Simulation summary

With DFT (LDA), we obtain for MnGa2SiO6 (space group P-6m2) (at 9 GPa) a calculated band gap of 0.00 eV.
Calculations on CoNi3Si8 (space group Pmmm) (under +1.12% shear between [001] and [100]) with DFT (LDA) yield a calculated band gap of 0.00 eV.